Simulation summary

r²SCAN predicts that Nb2MoO3 (space group P4/mmm, no. 123) has a largest atomic moment of 0.65 μB, a magnetisation of 0.00 T, a size of the spin polarisation at Fermi level of 0.0 % and a lead of parallel spins over the best other order of -47 meV per magnetic atom. r2SCAN+rVV10 gives Gd2SnS2I4 (space group P-3m1, no. 164) a largest atomic moment of 6.97 μB, a magnetisation of 0.00 T and a lead of parallel spins over the best other order of -1 meV per magnetic atom. GGA-PBE gives CeMo2P2 (space group I4/mmm, no. 139) a largest atomic moment of 0.62 μB, a magnetisation of 0.00 T, a size of the spin polarisation at Fermi level of 0.0 % and a lead of parallel spins over the best other order of -2 meV per magnetic atom. r²SCAN predicts that Y2Ru3Ga (space group R-3m) (remark: the magnetic order is undecided) has a largest atomic moment of 0.85 μB, a magnetisation of 0.22 T, a size of the spin polarisation at Fermi level of 15 % and a lead of parallel spins over the best other order of 3.2 meV per magnetic atom. r2SCAN+U gives CuCrF6 (space group R-3, no. 148) a largest atomic moment of 2.18 μB and a magnetisation of 0.13 T. r2SCAN+U predicts that LuCrF6 (space group R-3) has a largest atomic moment of 2.39 μB, a magnetisation of 0.00 T and a lead of parallel spins over the best other order of -1 meV per magnetic atom. r²SCAN predicts that Ta2HSe4 (space group R3m, no. 160) (remark: the magnetic order is undecided) has a largest atomic moment of 0.38 μB, a magnetisation of 0.06 T, a size of the spin polarisation at Fermi level of 40 % and a lead of parallel spins over the best other order of 0.0 meV per magnetic atom. r²SCAN predicts that LaCuO3 (space group Pnma, no. 62) has a largest atomic moment of 1.00 μB and a magnetisation of 0.39 T. r²SCAN predicts that MgVPt2 (space group P4/mmm, no. 123) has a largest atomic moment of 1.56 μB, a magnetisation of 0.00 T, a size of the spin polarisation at Fermi level of 0.0 % and a lead of parallel spins over the best other order of -81 meV per magnetic atom. HSE gives Li4FeAs2 (space group Pma2, no. 28) a largest atomic moment of 3.38 μB and a magnetisation of 0.00 T. r²SCAN predicts that MnNiP (space group P-62m, no. 189) has a largest atomic moment of 3.24 μB, a magnetisation of 0.00 T, a size of the spin polarisation at Fermi level of 0.0 % and a lead of parallel spins over the best other order of -56 meV per magnetic atom. r²SCAN gives AgCu5S4 (space group P-4, no. 81) (remark: the magnetic order is undecided) a largest atomic moment of 0.14 μB, a magnetisation of 0.08 T, a size of the spin polarisation at Fermi level of 33 % and a lead of parallel spins over the best other order of 1.2 meV per magnetic atom.